Simulation summary

[r2SCAN+rVV10//rev-vdW-DF2] reaction iPr-amd* → CH3CH(CH3)NCCH3* + CH3CH(CH3)N* on Ni/Si-terminated NiSi(010) (axes b < a < c), iPr-amd: N,N'-diisopropylacetamidinate (remark: the same calculation in rev-vdW-DF2 missed its lab check): forward barrier Ea,fwd, referenced to the adsorbed reactant = 0.81 eV